Calculations on tetragonal cesium lead fluoride Cs3Pb2F7 (I4/mmm) with r2SCAN meta-GGA yield an energy above hull of 11 meV/atom, a cohesive energy of 3.88 eV/atom, a density of 5.49 g/cm³ and a formation energy with spin-orbit coupling of -2.663 eV/atom.